(0001) surface of β-Si3N4 terminated by NH2 (6.0 nm⁻²) and NH (6.0 nm⁻²), etch step (*N)2(*NH)Si(OH) + HCl(g) → (*N)2(*NH)SiCl + H2O(g) (HCl replacing OH), 1.50 nm² supercell by HSE06-D3(BJ)//r²SCAN+rVV10 with a CCSD(T) cluster correction (remark: r2SCAN+rVV10 missed its lab check on barriers; a higher saddle may lie on the way) => transition-state energy (relative to the separated reactants) 1.66 eV, reverse barrier (from the adsorbed products) 1.76 eV
HfAl2O5 in non-crystalline form, reaction Hf-O + H2 → Hf-H + H-O of one molecule with one Hf-O bond, d(Hf–O) = 2.07 Å, bond selected for a low-lying product, attacked Hf 7-fold coordinated by O, leaving O bonded to 2 Al and 1 Hf, angles 103°, 104° to the bond by rev-vdW-DF2 on r²SCAN+rVV10 geometries (remark: barely checked against measurements; a learned potential made the glass; probably about 0.2 eV too low, to judge by coupled cluster on molecules; the search is unsure in glasses with a metal; the attacked bond doesn't fully break; a higher saddle may lie on the way) => transition-state energy (relative to the free gas and the empty glass) 1.66 eV, activation barrier (from the molecule's lowest state beside the bond) 0.98 eV
Si0.5Ge0.5(100)-(2×1), with one Cl on each dimer atom, etch step (*Si)GeCl3 + Cl(g) → *Si• + GeCl4(g) (Cl• breaking the last Ge-Si back bond, from the Ge side; once the site has reacted with 2 Cl2), at a site where one Ge atom starts bonded to Cl at 2.17, Cl at 2.18, Cl at 2.19, Si at 2.53 Å, 1.22 nm² cell by RPBE//r²SCAN+rVV10 (remark: r2SCAN+rVV10 missed its lab check on barriers; a lower path may exist; includes the strain of a crowded layer; one random arrangement of the alloy; semilocal DFT tends to lower or remove radicals' barriers; without the halogen atom's spin-orbit coupling) => transition-state energy (relative to the separated reactants) 0.33 eV
7 at.% F-doped silica glass (SiOF) modeled as Si36F8O68, reaction Si-O + H2S → Si-SH + H-O of one molecule with one Si-O bond, site selected as typical, Si–O distance 1.61 Å, first shell of 4 O for the attacked Si and 2 Si for the leaving O, Si–O–Si = 168° by PBE0-D3(BJ) on r²SCAN+rVV10 geometries (remark: barely checked against measurements; the glass is a bond-switching model; probably about 0.2 eV too low, to judge by coupled cluster on molecules) => transition-state energy (relative to the free gas and the empty glass) 2.08 eV, activation barrier (from the molecule's lowest state beside the bond) 1.88 eV
amorphous SiO2 with 4.1 F per nm², etch step (*O)SiF3 + Cl(g) → *O• + SiClF3(g) (Cl• breaking the last Si-O back bond, from the Si side; once the site has reacted with 2 HF), at a site where one Si atom starts bonded to F at 1.56, F at 1.57, F at 1.57, O at 1.60 Å, 1.45 nm² cell by HSE06-D3(BJ)//r²SCAN+rVV10 (remark: this method missed its lab check on barriers; one patch of a glass that a learned potential made; one site of one small amorphous model; semilocal DFT tends to lower or remove radicals' barriers; the surface is metastable, as it has a lower form; without the halogen atom's spin-orbit coupling) => transition-state energy (relative to the separated reactants) 1.35 eV
hydrogenated amorphous silicon carbide (SiC:H) with 42% H (modelled as Si40C44H60), reaction Si-Si + H2S → Si-SH + H-Si of one molecule with one Si-Si bond, lowest found in a search over such bonds by PBE0-D3(BJ) on r²SCAN+rVV10 geometries (remark: barely checked against measurements; the glass is a bond-switching model; probably about 0.2 eV too low, to judge by coupled cluster on molecules) => transition-state energy (relative to the free gas and the empty glass) 0.91 eV
Si(100)-(2×1), with one H on each dimer atom, etch step I(g) → I (on its neighbour Si and a further Si), with the surface's Si-Si parted (the first reaction of I• near the Si-Si back bond of (*Si)2(*SiH)SiI), 1.18 nm² cell by HSE06-D3(BJ)//r²SCAN+rVV10 (remark: this method missed its lab check on barriers; a barrierless path may exist; a lower path may exist; another bond may react more easily; semilocal DFT tends to lower or remove radicals' barriers; the saddle may be that of another motion; without the halogen atom's spin-orbit coupling) => transition-state energy (relative to the separated reactants) -0.33 eV